Simulation summary

- rhombohedral WSi4C5 in R3m, substitutional niobium on the tungsten site, 1 in 4: HSE06 (remark: doubtful: it includes the strain energy of another functional's geometry) substitution energy -1.26 eV
- cubic BaFeO3, substitutional indium on the iron site, 1 in 8: WC (remark: doubtful: it includes the strain energy of another functional's geometry) substitution energy 0.23 eV
- tetragonal Ru2Al3 in I4/mmm, substitutional bismuth on the ruthenium site, 1 in 10: r²SCAN substitution energy 4.68 eV
- cubic Ti3Sn in Pm-3m, substitutional vanadium on the tin site, 1 in 8: HSE06 (remark: doubtful: it includes the strain energy of another functional's geometry) substitution energy 1.26 eV
- Zr2Ta2WC5 in Cm, Ti substituting for Zr (site 2 of 2), 1 in 6: PBEsol substitution energy 0.20 eV
- wurtzite-derived Mg2PN3, substitutional niobium on the magnesium site, 1 in 12: PBEsol substitution energy 3.89 eV
- B2 nickel monoaluminide, substitutional magnesium on the nickel site, 1 in 16: r²SCAN substitution energy 2.12 eV
- Hf4Co7Ge6 in Im-3m, Ta substituting for Hf, 1 in 8: r²SCAN substitution energy 1.42 eV
- tetragonal NaTlO2 in I41/amd, substitutional zinc on the sodium site, 1 in 8: PBEsol substitution energy 0.79 eV
- L12 TaIr3 in Pm-3m, Fe substituting for Ir, 1 in 24: PET-OMat-S (machine-learned potential) substitution energy 0.77 eV
- monoclinic HfSe3 (hafnium triselenide) in P21/m, substitutional cadmium on the selenium site (site 2 of 3), 1 in 24: PET-MAD-S 1.6+D3(BJ) (machine-learned potential) substitution energy 0.16 eV
- Y4SiPTe2 in P2/m, In substituting for Si, 1 in 4: SevenNet-l3i5 (machine-learned potential) substitution energy 1.34 eV
- Ca2Pt7GaSi3 in I-4m2, Bi substituting for Si (5-fold site), 1 in 6: HSE06 substitution energy 2.65 eV
- Ca6Zn5Ga in C2/m, Al substituting for Zn (site 2 of 3), 1 in 15: r²SCAN substitution energy -0.05 eV
- trigonal Mo2VSnS8 in P3m1, substitutional indium on the molybdenum site (site 1 of 2), 1 in 6: r²SCAN+rVV10 substitution energy 3.94 eV
- rhombohedral TaS2 (tantalum(IV) sulfide) in R-3m, substitutional lithium on the tantalum site, 1 in 8: LDA (remark: doubtful: it includes the strain energy of another functional's geometry) substitution energy 1.79 eV
- tetragonal Ag2ZnGeTe4 in I-42m, substitutional iodine on the tellurium site, 1 in 16: PET-MAD-S 1.6 (machine-learned potential) substitution energy 0.06 eV
- rhombohedral LaYGeSe in R3m, substitutional antimony on the germanium site, 1 in 7: r²SCAN substitution energy -0.93 eV
- rhombohedral Ca2PtSi in R3m, substitutional aluminum on the platinum site, 1 in 7: PBEsol (remark: doubtful) substitution energy 1.76 eV
- tetragonal AgZn2AlO4 in I-42m, substitutional nitrogen on the oxygen site, 1 in 20: SCAN+rVV10 (remark: doubtful: it includes the strain energy of another functional's geometry) substitution energy 4.22 eV
- orthorhombic La2PdSi3 in Fmmm, substitutional calcium on the lanthanum site (next to 4 Pd and 8 Si), 1 in 8: r²SCAN+SOC (remark: doubtful: it includes the strain energy of another functional's geometry) substitution energy 0.66 eV
- SrAg6In4 in P3, Ge substituting for In (11-fold site), 1 in 12: PET-OMAD-S (machine-learned potential) substitution energy 0.29 eV
- monoclinic YSc4In3N8 in Pm, substitutional oxygen on the nitrogen site (site 5 of 8), 1 in 16: r²SCAN+D3(BJ)-ATM substitution energy -2.31 eV
- trigonal In6Se5S in P3m1, substitutional cadmium on the indium site (site 2 of 6), 1 in 18: rVV10 substitution energy 0.70 eV
- trigonal SnGeSe3 in P-31m, substitutional aluminum on the tin site, 1 in 6: MACE-MPA-0 (machine-learned potential) (remark: doubtful: it includes the strain energy of another functional's geometry) substitution energy -1.05 eV
- rhombohedral Ti2NbMo3N6 in R3, substitutional zirconium on the titanium site (site 1 of 2), 1 in 8: WC (remark: doubtful: it includes the strain energy of another functional's geometry) substitution energy 0.71 eV
- orthorhombic NiSi (nickel monosilicide) in Pmmn, substitutional bismuth on the silicon site, 1 in 16: AM05 (remark: doubtful: it includes the strain energy of another functional's geometry) substitution energy 3.80 eV
- orthorhombic TiIrSi in Pnma, substitutional scandium on the titanium site, 1 in 8: PET-OMat-S (machine-learned potential) substitution energy -0.27 eV
- L12 Pt3In in Pm-3m, Fe substituting for In, 1 in 8: SevenNet-0 (machine-learned potential) substitution energy 1.02 eV
- hexagonal YGaO3 in P63cm, substitutional selenium on the oxygen site (site 3 of 4), 1 in 18: LDA (remark: doubtful: it includes the strain energy of another functional's geometry) substitution energy 5.01 eV
- triclinic TaWS3Se in P1, substitutional chlorine on the selenium site (next to 2 Ta and 1 W), 1 in 4: HSE06+D3(BJ) (remark: doubtful: it includes the strain energy of another functional's geometry) substitution energy -0.91 eV
- tetragonal TaW7 in P4/mmm, substitutional niobium on the tantalum site, 1 in 4: SOGGA (remark: doubtful: it includes the strain energy of another functional's geometry) substitution energy 0.11 eV